| Formula | Symmetry | System | Method | Calculated maximum gap around the Fermi energy [eV] | Calculated occupied-unoccupied gap [eV] | experimental value |
|---|---|---|---|---|---|---|
| Mg6SnO8 | Fm-3m | S substituting for O (6-fold site), 6.25% S | r2SCAN meta-GGA | 4.107 | 4.107 | - |
| Ti5Pt5Ge2Si3 | #44 | - | HSE06 hybrid DFT | 1.676 | 1.676 | - |
| Rb2ZnP2Se6 | #2 | - | PBEsol+D3(BJ) | 1.740 | 1.740 | - |
| α-MoO3 | - | - | r2SCAN meta-GGA | 2.324 | 2.324 | band gap = 2.9 eV |